{"formula": "silver at the [1-10] tilt Σ3 (111) symmetric coincidence-site-lattice grain boundary in BCC Mo", "case": "substitutional at a Mo site 2.9 Å from the GB plane, one solute per 0.69 nm²", "xc": "r²SCAN", "remark": "this method missed its lab check", "segregation energy relative to a substitutional site in bulk Mo (negative = favorable segregation) [eV]": -0.13}